[HSE06 ΔSCF on r²SCAN geometries] HfZrO4 (Pc), C on O's site, polar orthorhombic phase, Hf and Zr in alternate (001) planes, charge +2, on the O site with 2 Hf at 2.12 to 2.24 Å and 2 Zr at 2.15 to 2.26 Å, atom: O with 1 C at 1.50 Å, 2 Zr at 2.14 to 2.35 Å and 1 Hf at 2.26 Å, 1.5 Å from the defect (remark: such values missed their lab check): O 1s BE shift referenced to the same crystallographic site in the pristine host = 1.98 eV, O 1s core-level shift with respect to the site-averaged pristine bulk value = 1.75 eV